First-principles data

We ran HSE06 hybrid DFT on Y₂SeO₆ (I4̄2m, tetragonal) (on the lattice of Y2SO6) and found that its mean nearest-neighbour (NN) spacing is 1.884 Å and its mean bond length between the Se site and its 4 nearest neighbours is 1.614 Å.

When InHfTi₂N₄ (P2/m, monoclinic) (+4.5% shear strain between [001] and [010]) is calculated with r2SCAN meta-GGA, the mean nearest-neighbour (NN) spacing is 2.170 Å, the shortest N nearest-neighbour distance is 2.143 Å and the distance from nitrogen to the furthest atom in its first coordination sphere is 2.289 Å.

We ran DFT (PBEsol) on Hg₃AsCl₂Br (Pm, monoclinic) (remark: doubtful) and found that its mean nearest-neighbour (NN) spacing is 2.559 Å.

We ran r2SCAN meta-GGA on B2 TiRu (+1.5% uniaxial strain along [111], other dimensions held) and found that its mean nearest-neighbour (NN) spacing is 2.663 Å, its shortest Ru nearest-neighbour distance is 2.663 Å and its distance from ruthenium to the furthest atom in its first coordination sphere is 2.698 Å.

When CaMoO₃ (I4/mcm, tetragonal) (on the lattice of SrMoO3) is calculated with DFT (PBEsol), the mean nearest-neighbour (NN) spacing is 2.104 Å and the mean bond length between the Ca site and its 12 nearest neighbours is 2.805 Å.

When Cu₂Ga₃Sn (Cmmm, orthorhombic) is calculated with r2SCAN meta-GGA, the mean nearest-neighbour (NN) spacing is 2.679 Å, the cell length a is 4.111 Å, the lattice parameter b is 12.15 Å, the c is 4.004 Å and the mean bond length between the Ga site and its 12 nearest neighbours is 2.872 Å.

When Rb₃BiAs₆Se₁₂ (P3̄, trigonal) (on the lattice of K3BiAs6Se12) is calculated with HSE06 hybrid DFT, the mean nearest-neighbour (NN) spacing is 2.560 Å and the Rb-site bond distance averaged over the first neighbor shell is 3.752 Å.

When Zr₄V₅ (I4/mmm, tetragonal) (on the lattice of Ta4V5) is calculated with r2SCAN meta-GGA, the mean nearest-neighbour (NN) spacing is 2.592 Å and the mean bond length between the Zr site and its 14 nearest neighbours is 2.938 Å.

When YWAs₃ (P2₁/m, monoclinic) (-1.5% biaxial strain in the (001) plane, other dimensions held) is calculated with r2SCAN meta-GGA, the mean nearest-neighbour (NN) spacing is 2.484 Å, the shortest W nearest-neighbour distance is 2.354 Å and the distance from tungsten to the furthest atom in its first coordination sphere is 2.613 Å.

When Ag₃PO₄ (P4̄3n, cubic) (+1.6% uniaxial strain along [001], other dimensions held) is calculated with HSE06 hybrid DFT, the mean nearest-neighbour (NN) spacing is 1.867 Å, the shortest O nearest-neighbour distance is 1.547 Å and the distance from oxygen to the furthest atom in its first coordination sphere is 1.547 Å.

We ran r2SCAN meta-GGA on HfNb2Mo (Immm) (on the lattice of TiNb2Mo) and found that its mean nearest-neighbour (NN) spacing is 2.720 Å and its mean bond length between the Hf site and its 14 nearest neighbours is 3.000 Å.

When RbScHf₂O₆ (P4/mmm, tetragonal) (on the lattice of RbAlHf2O6) is calculated with DFT (PBEsol), the mean nearest-neighbour (NN) spacing is 2.098 Å and the mean bond length between the Sc site and its 4 nearest neighbours is 1.985 Å.

When W2MoS4Te2 (Cm) (+2% uniaxial strain along [010], other dimensions held) is calculated with r2SCAN+D3(BJ), the mean nearest-neighbour (NN) spacing is 2.473 Å, the shortest Te nearest-neighbour distance is 2.698 Å and the distance from tellurium to the furthest atom in its first coordination sphere is 2.718 Å.

When BaGeO₃ (R3̄m, rhombohedral) (on the lattice of BaSiO3) is calculated with HSE06 hybrid DFT, the mean nearest-neighbour (NN) spacing is 2.028 Å and the mean bond length between the Ge site and its 6 nearest neighbours is 1.869 Å.

We ran rev-vdW-DF2 on MnSn₃O₈ (R3̄m, rhombohedral) (on the lattice of MnPt3O8) and found that its mean nearest-neighbour (NN) spacing is 1.988 Å and its mean bond length between the Sn site and its 6 nearest neighbours is 2.082 Å.

We ran r2SCAN meta-GGA on Mg₂Zn₅Se₂Te₅ (R3m, rhombohedral) (on the lattice of Mg2Cd5Se2Te5) and found that its mean nearest-neighbour (NN) spacing is 2.731 Å and its mean bond length between the Zn site and its 4 nearest neighbours is 2.759 Å.

When ZrAu₅Ag₂ (I4/mmm, tetragonal) (on the lattice of ZrPd5Ag2) is calculated with r2SCAN meta-GGA, the mean nearest-neighbour (NN) spacing is 2.795 Å and the mean bond length between the Au site and its 12 nearest neighbours is 2.838 Å.

When ZrNbSe₄ (P2/m, monoclinic) (+3% uniaxial strain along [001], other dimensions held) is calculated with r2SCAN+rVV10, the mean nearest-neighbour (NN) spacing is 2.638 Å, the shortest Zr nearest-neighbour distance is 2.684 Å and the distance from zirconium to the furthest atom in its first coordination sphere is 2.710 Å.

We ran DFT (PBEsol) on Nb₄CrMoB₄ (P4/m, tetragonal) (on the lattice of Nb4CrFeB4) and found that its mean nearest-neighbour (NN) spacing is 2.152 Å and its mean bond length between the Mo site and its 12 nearest neighbours is 2.608 Å.

When MgV2O4 (Fd-3m) (on the lattice of MgCo2O4) is calculated with DFT (PBEsol), the mean nearest-neighbour (NN) spacing is 1.886 Å and the mean bond length between the V site and its 6 nearest neighbours is 1.955 Å.

We ran r2SCAN+D3(BJ) on Hf₂SnS₄Te₂ (P3m1, trigonal) (-2.4% biaxial strain in the (0001) plane, other dimensions held) and found that its mean nearest-neighbour (NN) spacing is 2.612 Å, its shortest S nearest-neighbour distance is 2.503 Å and its distance from sulfur to the furthest atom in its first coordination sphere is 2.573 Å.

When TiSn₃S₂Se₄Te₂ (P3m1, trigonal) (on the lattice of TiMo3S2Se4Te2) is calculated with r2SCAN+D3(BJ), the mean nearest-neighbour (NN) spacing is 2.666 Å and the mean bond length between the Sn site and its 6 nearest neighbours is 2.642 Å.

When FeSbO4 (I41md) (on the lattice of FeBiO4) is calculated with r2SCAN meta-GGA, the mean nearest-neighbour (NN) spacing is 1.975 Å.

We ran HSE06 hybrid DFT on CsLaCdTe₃ (Cmcm, orthorhombic) (+1.5% uniaxial strain along [100], other dimensions held) and found that its mean nearest-neighbour (NN) spacing is 3.095 Å, its shortest Cd nearest-neighbour distance is 2.813 Å and its distance from cadmium to the furthest atom in its first coordination sphere is 2.926 Å.